First-principles data

Formula & Space group & System & Theory & Remark & Result \\
\hline
YbC6 & P6_3/mmc & - & r2SCAN & - & lightness in the CIE L*a*b* color space 84; color coordinate a* 3; yellowness (b*) 9; colour coordinate C* (CIELAB) 9 \\
TaPt2Cu & Pmmn & - & r2SCAN & - & avg. Bader charge (Ta) 1.75 e; avg. Bader charge (Pt) -0.93 e; avg. Bader charge (Cu) 0.10 e \\
Y5RhS4 & I4/mmm & - & r2SCAN & metallic, and in good metals electrons carry most of the heat & B/G 1.88; compressional wave velocity 5.49 km s⁻¹; shear wave velocity 3.06 km s⁻¹; Debye-averaged speed of sound 3.41 km s⁻¹; Debye temperature TD 364 K; amorphous limit of the lattice thermal conductivity 0.83 W/m·K \\
MgPd8Sn2 & Immm & - & r2SCAN & - & minimum palladium–tin bond distance d_min 2.68 Å; minimum magnesium–palladium bond distance d_min 2.74 Å \\
Pd4AgZn3 & Pmmm & - & r2SCAN & - & elastic constant C44 44.5 GPa; elastic constant C55 87.0 GPa; elastic constant C66 82.6 GPa \\
Ca13Nb3Si8O36 & P1 & - & r2SCAN & - & magnetization M 0.02 μ_B/atom \\
Ni9Al2Sn & P4/mmm & - & r2SCAN & - & ΔEf -0.32 eV/atom \\
Sc2NbC2 & C2/c & - & r2SCAN & - & Sc 3d PDOS at EF (states/eV/Sc atom) 0.47; Nb 4d PDOS at EF (states/eV/Nb atom) 0.46; C 2p PDOS at EF (states/eV/C atom) 0.083 \\
Cu2Mn3Cr(PO4)6 & P1 & - & r2SCAN+U & - & cell volume per atom 11.6 Å³ per atom \\
Ta3Nb2W3 & Immm & - & r2SCAN & - & (ρλ)_max (worst transport axis) 10.3 ×10⁻¹⁶ Ω m² \\
ordered Hf2Ga0.5Al0.5 & P4/mcc & - & r2SCAN & - & electron occupation of the 5d subshell per hafnium atom 3.0; occupied Hf 5d band center relative to the Fermi level -1.20 eV; electron occupation of the 4s subshell per gallium atom 1.0; occupied Ga 4s band center relative to the Fermi level -6.61 eV; electron occupation of the 4p subshell per gallium atom 2.5; occupied Ga 4p band center relative to the Fermi level -2.42 eV \\
SrCa2Al2Ge2 & Immm & - & r2SCAN & - & absorptive part of the interband relative permittivity at 3 eV 14; absorptive part of the interband relative permittivity at 5 eV 5.6 \\
C2H4N4O3S & P2_1/c & - & r2SCAN+rVV10 & - & avg. Bader charge (C) 0.78 e; avg. Bader charge (H) 0.45 e; avg. Bader charge (O) -0.58 e; avg. Bader charge (N) -0.52 e; avg. Bader charge (S) 0.44 e \\
SrMnRhO6 & P312 & - & r2SCAN & - & ΔEf -1.70 eV/atom \\
La4AgZn & P4/mmm & - & r2SCAN & - & La 5d PDOS at EF (states/eV/La atom) 0.93; La 4f PDOS at EF (states/eV/La atom) 0.10; Ag 4d PDOS at EF (states/eV/Ag atom) 0.071; Zn 3d PDOS at EF (states/eV/Zn atom) 0.013 \\
Ba3CaRuO6 & R-3c & - & HSE06 & - & calculated minimum vertical gap between the valence and conduction bands 1.83 eV \\
CoRuIr6 & P4/mmm & 99Ru Mössbauer effect & r2SCAN & - & Ru Mössbauer isomer shift with respect to ruthenium metal -0.17 mm/s; Ru quadrupole coupling constant 0.03 mm/s \\
NaAgVBr6 & C2 & - & r2SCAN+U+rVV10 & - & mh* along [10−1] 1.5 m_0; hole effective mass along b 1.9 m_0; hole mass 5° off [101] 2.2 m_0 \\
TaPd6Cu & P4/mmm & - & r2SCAN & - & Vzz at the Ta nucleus -4.36 ×10²¹ V/m²; η of the EFG at Ta 0.00; abs(CQ) for Ta 334 MHz; highest Ta NQR frequency 71.5 MHz; Vzz at the Cu nucleus 0.48 ×10²¹ V/m²; η of the EFG at Cu 0.00 \\
Mn3GaC2 & P63/mmc & - & r2SCAN & - & unscreened Drude plasma frequency ħω_p 3.03 eV; lowest of the three principal unscreened plasma energies 0.98 eV; lowest-energy plasmon 12.91 eV; solar absorptivity of the opaque material 46 %; VLT (10 nm film) 19 %; spectral extent of optical hyperbolicity 0.00 eV \\
Na5CoO4 & Pbca & - & r2SCAN+U & - & E_hull 1 meV per atom; crystallographic density Dx 2.92 g cm⁻³ \\
Cs4Pb3F10 & I4/mmm & - & r2SCAN & - & electron occupation of the 2p subshell per fluorine atom 5.7; centre of gravity of the occupied F 2p states with respect to the top of the valence band -3.77 eV \\
NaNiRhCl6 & P-31c & - & r2SCAN+U & - & E_hull 13 meV per atom; crystallographic density Dx 3.30 g cm⁻³ \\
TiIn & P4/mmm & - & r2SCAN & - & elastic constant C11 191 GPa; elastic constant C12 35.6 GPa; elastic constant C13 66.1 GPa; elastic constant C33 136 GPa; elastic constant C44 74.0 GPa; elastic constant C66 37.5 GPa \\